Calculated properties

* MgAl2HfO6 (space group R3): DFT-HSE06 ρ_calc 6.044 g cm⁻³, ⟨dNN⟩ 1.903 angstrom, a-axis length 5.030 angstrom, lattice parameter c 13.27 angstrom, mean Al-site bond distance (CN = 6) 1.928 angstrom
* CsScS2 (space group P63/mmc): DFT-r2SCAN a-axis length 3.884 angstrom, lattice parameter c 15.91 angstrom, ρ_calc 3.867 g cm⁻³, ⟨dNN⟩ 2.833 angstrom
* BaMg2O3 (space group Immm), pressurized to 12 GPa: DFT-PBEsol volume 12.0 Å^3/atom
* Cd2Zn3S2Te3 (space group R3m): r2SCANh+SOC calculated bandgap energy 0.73 eV